Computed values

Task: estimate the PET-OMat-S (machine-learned potential) result for Mn2Pb3Se3Te2 [R-3m].
Answer: elastic constant C44 28.47 GPa, isotropic Poisson ratio (VRH) 0.320, speed of sound (longitudinal, polycrystalline) 3.136 km s⁻¹, polycrystalline shear wave velocity 1.612 km s⁻¹ and Debye temperature (elastic) 177.7 K

Task: estimate the PET-OMat-S (machine-learned potential) result for Ta7Ni [I4/mmm].
Answer: elastic constant C44 44.08 GPa, isotropic Poisson ratio (VRH) 0.388, speed of sound (longitudinal, polycrystalline) 4.000 km s⁻¹, polycrystalline shear wave velocity 1.710 km s⁻¹ and Debye temperature (elastic) 222.0 K

Q: What does PET-OMat-S (machine-learned potential) give for Cr3HfCN3 [P4/mmm]?
A: The elastic constant C44 is 99.35 GPa, the isotropic Poisson ratio (VRH) is 0.270, the speed of sound (longitudinal, polycrystalline) is 6.802 km s⁻¹, the polycrystalline shear wave velocity is 3.820 km s⁻¹ and the Debye temperature (elastic) is 588.7 K.

Q: What does MACE-MPA-0 (machine-learned potential) give for Sc4RuNi2Zn [R-3m]?
A: The elastic constant C44 is 50.48 GPa, the isotropic Poisson ratio (VRH) is 0.299, the speed of sound (longitudinal, polycrystalline) is 5.327 km s⁻¹, the polycrystalline shear wave velocity is 2.851 km s⁻¹ and the Debye temperature (elastic) is 370.2 K.

Q: What does GGA-PBEsol give for SrCoSb [P63/mmc]?
A: The elastic constant C44 is 29.05 GPa, the isotropic Poisson ratio (VRH) is 0.314, the speed of sound (longitudinal, polycrystalline) is 4.053 km s⁻¹, the polycrystalline shear wave velocity is 2.109 km s⁻¹ and the Debye temperature (elastic) is 242.6 K.

Q: What does MACE-MPA-0 (machine-learned potential) give for Ni3Au [P63/mmc] (with the lattice vectors of Ni3In)?
A: The elastic constant C44 is 50.26 GPa, the isotropic Poisson ratio (VRH) is 0.346, the speed of sound (longitudinal, polycrystalline) is 4.093 km s⁻¹, the polycrystalline shear wave velocity is 1.988 km s⁻¹ and the Debye temperature (elastic) is 282.5 K.

Task: estimate the LDA result for IrSeF [P3m1] (remark: doubtful: it relaxed to a cell whose proportions differ from the given one's by over 8%).
Answer: elastic constant C44 28.22 GPa and isotropic Poisson ratio (VRH) 0.301

Q: What does PET-OMat-S (machine-learned potential) give for CaTiCl6 [R-3]?
A: The elastic constant C44 is 16.41 GPa, the isotropic Poisson ratio (VRH) is 0.188, the speed of sound (longitudinal, polycrystalline) is 3.430 km s⁻¹, the polycrystalline shear wave velocity is 2.126 km s⁻¹ and the Debye temperature (elastic) is 233.4 K.

Q: What does SevenNet-l3i5 (machine-learned potential) give for Ni2VTaO6 [R3]?
A: The elastic constant C44 is 61.30 GPa, the isotropic Poisson ratio (VRH) is 0.353, the speed of sound (longitudinal, polycrystalline) is 6.142 km s⁻¹, the polycrystalline shear wave velocity is 2.929 km s⁻¹ and the Debye temperature (elastic) is 444.2 K.

Task: estimate the r²SCAN result for Ca2ZnSi [Fm-3m].
Answer: elastic constant C44 41.76 GPa, isotropic Poisson ratio (VRH) 0.195, speed of sound (longitudinal, polycrystalline) 5.429 km s⁻¹, polycrystalline shear wave velocity 3.343 km s⁻¹ and Debye temperature (elastic) 383.3 K

Q: What does PET-OMat-S (machine-learned potential) give for Ba3MgFe2O9 [P-3m1]?
A: The elastic constant C44 is 52.75 GPa, the isotropic Poisson ratio (VRH) is 0.257, the speed of sound (longitudinal, polycrystalline) is 5.525 km s⁻¹, the polycrystalline shear wave velocity is 3.158 km s⁻¹ and the Debye temperature (elastic) is 440.8 K.

Q: What does PET-MAD-S 1.6 (machine-learned potential) give for CuCd2ScTe4 [I-42m]?
A: The elastic constant C44 is 16.33 GPa, the isotropic Poisson ratio (VRH) is 0.390, the speed of sound (longitudinal, polycrystalline) is 3.296 km s⁻¹, the polycrystalline shear wave velocity is 1.402 km s⁻¹ and the Debye temperature (elastic) is 147.7 K.

Q: What does SevenNet-0 (machine-learned potential) give for MoIrCo6 [P4/mmm]?
A: The elastic constant C44 is 112.1 GPa, the isotropic Poisson ratio (VRH) is 0.379, the speed of sound (longitudinal, polycrystalline) is 5.756 km s⁻¹, the polycrystalline shear wave velocity is 2.539 km s⁻¹ and the Debye temperature (elastic) is 377.3 K.

Q: What does PET-OMat-S (machine-learned potential) give for Sc6ZnTe2 [P-62m]?
A: The elastic constant C44 is 51.78 GPa, the isotropic Poisson ratio (VRH) is 0.281, the speed of sound (longitudinal, polycrystalline) is 4.921 km s⁻¹, the polycrystalline shear wave velocity is 2.714 km s⁻¹ and the Debye temperature (elastic) is 318.6 K.

Task: estimate the PET-OMAD-S (machine-learned potential) result for Pt2CuZn [I4/mmm].
Answer: elastic constant C44 90.62 GPa, isotropic Poisson ratio (VRH) 0.355, speed of sound (longitudinal, polycrystalline) 4.188 km s⁻¹, polycrystalline shear wave velocity 1.986 km s⁻¹ and Debye temperature (elastic) 279.0 K

Q: What does PET-MAD-S 1.6 (machine-learned potential) give for IrGa4Al [I4/mcm]?
A: The elastic constant C44 is 35.01 GPa, the isotropic Poisson ratio (VRH) is 0.266, the speed of sound (longitudinal, polycrystalline) is 4.600 km s⁻¹, the polycrystalline shear wave velocity is 2.597 km s⁻¹ and the Debye temperature (elastic) is 337.6 K.